Simulation summary

Within PBE, orthorhombic Hf2ZrGeO8 in Pmm2, No. 25 is found to have a density of 8.037 g/cm³, a mean distance to the nearest neighbour of 2.014 Å, a lattice constant a of 3.532 Å, a lattice constant b of 3.548 Å, a lattice constant c of 10.70 Å and a mean distance from the Ge site to its 4 nearest neighbours of 1.977 Å.

orthorhombic ordered Cd0.5Zn0.5F2 in Cmmm, No. 65 (at 3 GPa) was studied in GW (G₀W₀@PBE), where its calculated smallest direct gap equals 6.146 eV.

Within LDA, rhombohedral MgZnGe2O6 in R3, No. 146 (on the lattice of MgZnSn2O6) is found to have an electron effective mass of 0.22 electron masses.

Within PBEsol, an isolated sheet of tin monosulfide (SnS) is found to have an ionization energy of 4.46 eV.

orthorhombic boron nitride (BN) in Fmm2, No. 42 was studied in rev-vdW-DF2, where its lattice constant a equals 2.512 Å, its lattice constant b equals 6.558 Å, its lattice constant c equals 4.344 Å, its density equals 2.303 g/cm³ and its mean distance to the nearest neighbour equals 1.449 Å. Experiment gives BN (phase not stated) a density of 2.27 g/cm³ (theoretical full density, non-cubic form).

Within r2SCAN, hexagonal La-Pt compound LaPt5 in P6/mmm, No. 191 (+1.6% uniaxial strain along [1-100]) is found to have a calculated band gap of 0.00 eV. Measurements on unstrained LaPt5 (CaCu5 type, P6/mmm) find a band gap of 0 eV (a metal, no gap).

trigonal Ti2HfCN2 in P3m1, No. 156 was studied in SevenNet-l3i5 (machine-learned potential), where its formation energy equals -1.49 eV per atom.

MoCrC2 in P-3m1 was studied in PBEsol, where its density equals 7.718 g/cm³, its mean distance to the nearest neighbour equals 2.083 Å, its lattice constant a equals 2.805 Å, its lattice constant c equals 5.431 Å and its mean distance from the Cr site to its 6 nearest neighbours equals 2.052 Å.

Within PET-OMAD-S+D3(BJ) (machine-learned potential), monoclinic GeSi2O6 in C2, No. 5 (-0.8% uniaxial strain along [001]) is found to have a volume of 12.5 Å³ per atom.

Within LDA, hexagonal Cr-Co-Ir compound Cr3Co3Ir2 in P-6m2, No. 187 is found to have a density of states within about 0.2 eV of the Fermi level of 1.011 states/eV per atom.

cubic zirconium iron carbide ZrFe2C in Fm-3m, No. 225 (on the lattice of TiFe2C) was studied in PBE, where its magnetic moment equals 0.00 μB per atom.

Y2TaNbO8 in C2 (+1.5% uniaxial strain along [010]) was studied in HSE06@PBE, where its calculated band gap equals 5.68 eV.